DFT results

Formula  Method  Remark  Formation energy (against Ti(s), CH4(g) and H2(g)) [eV]
Ti(CH3)2 on Si-terminated TiSi(210) (b < c < a setting)  r2SCAN+rVV10//rev-vdW-DF2  the same calculation in rev-vdW-DF2 missed its lab check  0.37